First-principles data

When the formation of SiF3(OP(O)(OH)2) and NH3 from SiF3(NH2) and H3PO4 in water (undissociated molecules at 1 mol/L in pure water, no explicit solvent) is calculated with ωB97M-V/SMD//B3LYP-D4 (remark: checked against only a few measurements), the Gibbs energy of reaction at 25 °C is -6.7 kJ/mol and the electronic energy of reaction is -15.2 kJ/mol.